Crystal, System, Theory, Remark, Result
Si, "N at an interstitial site (N_i), charge 0, spin 1/2, about Cs symmetry, nucleus: N with 3 Si at 1.73 to 1.78 Å, part of the defect, 1.73 Å from the atom with the most spin", DD-PBE0 on HSE06 geometries, -, ¹⁴N nuclear quadrupole coupling constant -2.40 MHz; net unpaired spin inside the atomic Voronoi polyhedron 0.018 electrons
a shorted capacitor of wurtzite Al0.67Sc0.33N (0001) between C-ended TiC(111) electrodes, "8 cation planes thick, ordered alloy with zigzag chains of the rarer cation, rock-salt TiC strained to fit the film, single domain", PBEsol in Quantum ESPRESSO on r2SCAN+rVV10 geometries, "not checked against measurements; the electrode is strained by up to 7.1%; an electrode reconstructed; an interface reacted; a band edge is near the Fermi level in r2SCAN+rVV10, so carriers may spill into the film", out-of-plane electric field in the film (negative when opposite to the polarization) -7.8 MV/cm
"(benzene)(1,3-cyclohexadiene)ruthenium adsorbed on dried amorphous SiO2, with strained, exposed Si and 1.4 free OH per nm²", "coverage 0.69 per nm², intact", r2SCAN+rVV10, "one small patch, and a learned potential made the glass; the surface is metastable, as it has a lower form", net Bader charge of the adsorbate 0.15 e; change in vacuum level on adsorption -2.04 eV
gaseous Mo(PhEt)⁻, "doublet, anion of: (ethylbenzene)molybdenum", PBE0-D3(BJ)//ωB97X-D3(BJ), -, E_el(quartet) − E_el(doublet) 0.29 eV